Simulation summary

Within r2SCAN, Sr substituting for Ca (14-fold site) in Ca2PdAu3In2 [P3m1] (1 in 8) is found to have an electronic density of states near the Fermi level (within about 0.4 eV) of 0.416 states/eV per atom.
Within r2SCAN, the (010) surface of IrCoNiAl3 [Amm2] (8.2 Å film) (remark: doubtful) is found to have an electronic density of states near the Fermi level (within about 0.2 eV) of 0.351 states/eV per atom and a spin polarisation near the Fermi level of -16.96 %.
B incorporated on the P sublattice (next to 2 Co, 1 Fe and 1 P) in FeCoP4 [P2/m, monoclinic] (1 of 16 replaced) was studied in r2SCAN, where its electronic density of states near the Fermi level (within about 0.4 eV) equals 0.174 states/eV per atom, its spin polarisation near the Fermi level equals 11.84 %, its total spin moment m_s of the cell equals 1.884 μ_B and its maximum local spin moment equals 0.517 μ_B.
The (100) surface of LaIr2In2 [I4/mmm] (8.6 Å film) was studied in r2SCAN, where its work function equals 3.99 eV.
CrCu8 [I4/mmm, tetragonal] was studied in PBEsol, where its isotropic aggregate V_S equals 2.521 km s⁻¹ and its Debye temperature from elastic constants equals 371.8 K.
Sb incorporated on the Mg sublattice in ordered Mg0.2Cd0.4Hg0.4S [I-4m2, tetragonal] (1 of 5 replaced) was studied in HSE06 (remark: doubtful: it includes the strain energy of another functional's geometry), where its substitution energy equals 4.70 eV.
A neutral vacancy on the Ga sublattice (site 3 of 4) in ordered Ga0.5Al0.5P0.875As0.125 [P1, triclinic] (32-atom supercell, referenced to the pure elements) was studied in r2SCAN, where its ΔE_f equals 4.83 eV.
Within r2SCAN, gallium tantalate (GaTaO4) [C2/m, monoclinic] is found to have a formation energy of -2.65 eV/atom.
Within DD-r²SCANH, NaHCl2 [C2/m, monoclinic] is found to have a computed VBM–CBM gap of 9.02 eV.
Within HSE06, BaMg3(0001) [P6_3/mmc, hexagonal] (5.4 Å thick film) (remark: doubtful: it includes the strain energy of another functional's geometry) is found to have a surface energy σ of 0.45 J m⁻².
Sc2ZnN [Cmcm] was studied in r2SCAN, where its a equals 3.191 angstrom, its b lattice parameter equals 17.05 angstrom, its unit-cell edge length c equals 4.459 angstrom, its ρ_calc equals 4.637 g/cm^3, its average nearest-neighbor distance equals 2.320 angstrom and its average nearest-neighbor distance around Sc (CN = 2) equals 2.231 angstrom.
Within r²SCAN+D3(BJ), a freestanding sheet of ordered Sn0.8Ge0.2S0.8Se1.2 [Cm, monoclinic] (2-layer slab) is found to have a hole eff. mass (directional harmonic avg.) of 0.376 mₑ.
Gd substituting for La (next to 1 Bi, 2 Ge and 3 Te) in La4GeBiTe2 [P2/m] (1 in 16) was studied in HSE06, where its total spin moment m_s of the cell equals 7.067 μ_B and its maximum local spin moment equals 6.928 μ_B.
Within HSE12s, a neutral Cr antisite on the Ti site in ordered Hf0.5Ti0.5Cr2 [F-43m, cubic] (supercell size: 24 atoms) is found to have an electronic density of states near the Fermi level (within about 0.4 eV) of 0.444 states/eV per atom.
A freestanding sheet of TiMnSe4 [C2/m, monoclinic] (2-layer slab) was studied in rev-vdW-DF2, where its work function equals 5.40 eV.
Al incorporated on the Sn sublattice (site 1 of 2) in MgPbSn2Te4 [P2/m, monoclinic] (1 of 8 replaced) was studied in HSE06, where its computed energy gap between occupied and unoccupied states equals 0.000 eV.
Within HSE06, TaMnCo2(110) [Fm-3m, cubic] (8.3 Å thick film) is found to have a computed VBM–CBM gap of 0.00 eV.
Within r2SCAN, SrHgSn [P6_3mc, hexagonal] is found to have a V/N of 29.3 Å³/atom.
Within LAK, PdPtSi4 [Fdd2, orthorhombic] (remark: doubtful: the k-mesh, or the interpolation on it, may be too coarse) is found to have an electronic density of states near the Fermi level (within about 0.4 eV) of 0.315 states/eV per atom.
BaRu2O6(010) [Pbam, orthorhombic] (10.1 Å thick film) was studied in HSE06 (remark: doubtful: it includes the strain energy of another functional's geometry), where its surface energy σ equals 0.94 J m⁻².
Ga3AlP2As2 [Amm2] was studied in r2SCAN, where its a equals 3.936 angstrom, its b lattice parameter equals 7.865 angstrom and its unit-cell edge length c equals 11.12 angstrom.
Within PET-OMAD-S (machine-learned potential), Cl incorporated on the S sublattice in CuIn2AsS2 [I-4m2, tetragonal] (1 of 10 replaced) is found to have a substitution energy of 0.16 eV.
Within LDA, a thin film exposing the (001) face of Fe4Zn3 (around 10 Å thick, {100} surface in the parent cubic setting, substitutional In on the outermost Zn sites) is found to have a work function of 4.35 eV.
ordered In0.8Ga0.2P0.2Sb0.8 [Cm, monoclinic] was studied in r²SCAN-L (remark: doubtful: the k-points may have missed a band edge, or a crossing of bands), where its computed energy gap between occupied and unoccupied states equals 0.023 eV.